## NbTi2Si2C5 in P3m1
MACE-MPA-0 (machine-learned potential) results
elastic constant C44: 46.25 GPa
Poisson's ratio (Hill average): 0.334
longitudinal speed of sound in a polycrystal: 7.401 km/s
transverse speed of sound in a polycrystal: 3.693 km/s
elastic Debye temperature: 534.2 K

## CoNi5 in P4/mmm, (001) biaxial strain, ε = +1%
MEAM (force field) results
energy relative to the unstrained cell: 1.657 meV/atom
mean in-plane stress, positive in tension: 2.402 GPa

## SrH2 in P63/mmc
DFT (PBEsol) results
theoretical band gap: 1.08 eV

## Ta2Ni in I4/mmm
DFT (r2SCAN) results
density of states within about 0.2 eV of the Fermi level: 0.967 states/eV per atom
mean Fermi velocity: 3.855 10⁵ m/s
elastic constant C11: 227.7 GPa
elastic constant C12: 215.9 GPa
elastic constant C13: 182.0 GPa
elastic constant C33: 297.9 GPa

## BaAl2ZrO6 in I-42m
MACE-MPA-0 (machine-learned potential) results
lowest optical phonon at the zone centre (negative if imaginary): -241.2 cm⁻¹

## Fe6Co2PtNi in P4mm
DFT (PBEsol) results
volume: 11.5 Å³/atom

## nickel titanium oxide (NiTiO3) in R32
hybrid DFT (HSE06) results
remark: not the ground state
theoretical band gap: 3.00 eV

## In4Sn4Bi3Sb in P-43m, under 1 GPa pressure
DFT (PBEsol) results
remark: doubtful
density of states within about 0.4 eV of the Fermi level: 0.316 states/eV per atom

## W2Ru in I4/mmm
DFT (PBEsol) results
remark: doubtful: two programs disagree under PBEsol
reflectance at 589 nm: 54.64 %
extinction coefficient at 589 nm: 3.191
extinction coefficient at 193 nm: 2.886

## Li2TlCl5 in I4mm
B3PW91 results
theoretical smallest direct gap: 3.721 eV
median energy of the optical transitions: 10.76 eV

## Hg3BiI3 in Pm, -3% uniaxial strain along [010]
WC results
volume: 38.7 Å³/atom

## ReFeGe in P63/mmc, on the lattice of MnFeGe
DFT (PBEsol) results
density of states within about 0.2 eV of the Fermi level: 1.158 states/eV per atom
largest spin moment on one atom: 0.000 μB

## KRhSe2 in R-3m, +1% strain applied along the [0001] axis
DFT (r2SCAN) results
volume: 23.0 Å³/atom

## ZrAl2N in Cmmm
hybrid DFT (HSE06) results
remark: doubtful: it includes the strain energy of another functional's geometry
formation energy: -0.63 eV/atom

## Sc6RuTe2 in P-62m, -0.75% strain applied along the [1-100] axis
rSCAN results
remark: doubtful: the cells may differ in a second way, such as a distortion that only some of them made, so their differences needn't come from the stated change
density of states within about 0.2 eV of the Fermi level: 0.919 states/eV per atom

## SrPtO3 in Imma
TASK results
theoretical band gap: 0.40 eV